{"compound": "PbSrPBr", "space_group": "R3m", "system": "+1.5% uniaxial strain along [1-100]", "method": "rev-vdW-DF2", "direction-averaged hole mass mh (harmonic mean) [m_e]": 0.745, "strain-induced change in total energy [meV atom⁻¹]": 0.961, "tension-positive uniaxial stress [GPa]": 0.695}
{"compound": "VZr2S3Se3", "space_group": "#146", "method": "PBEsol+SOC", "electronic density of states near the Fermi level (within about 0.2 eV) [states/eV per atom]": 0.524, "largest atomic spin magnetic moment [Bohr magnetons]": 1.131, "largest absolute orbital contribution to an atom's magnetic moment [Bohr magnetons]": 0.024}